Computed values

According to GGA-PBEsol, tetragonal Fe2PtPdGe2 (space group P4mm) has a ρ_calc of 11.33 g/cm^3, a ⟨dNN⟩ of 2.430 Å, a unit-cell parameter a of 3.606 Å, a c of 6.296 Å and a mean Ge–neighbor distance (9 nearest neighbors) of 2.513 Å. At the r2SCAN meta-GGA level, Sc2BiSb (space group P3m1) (2 + 2 superlattice) shows a ρ_calc of 6.561 g/cm^3, a ⟨dNN⟩ of 2.972 Å, a unit-cell parameter a of 4.209 Å, a c of 13.88 Å, a mean Sb–neighbor distance (6 nearest neighbors) of 2.964 Å and a mean Bi–neighbor distance (6 nearest neighbors) of 3.008 Å. According to HSE06 hybrid DFT, orthorhombic Mg3ZnSe2S2 (space group Cmm2) (1 + 1 superlattice) has a ρ_calc of 3.165 g/cm^3, a ⟨dNN⟩ of 2.438 Å, a unit-cell parameter a of 8.103 Å, a lattice parameter b of 8.136 Å, a c of 5.736 Å and a mean S–neighbor distance (4 nearest neighbors) of 2.444 Å. At the r2SCAN meta-GGA level, tetragonal HfZrCu2SnSiP2 (space group P-4m2) (2 + 2 superlattice) shows a ρ_calc of 7.771 g/cm^3, a ⟨dNN⟩ of 2.554 Å, a unit-cell parameter a of 3.693 Å, a c of 18.98 Å, a mean Hf–neighbor distance (12 nearest neighbors) of 2.914 Å and a mean Zr–neighbor distance (12 nearest neighbors) of 2.936 Å.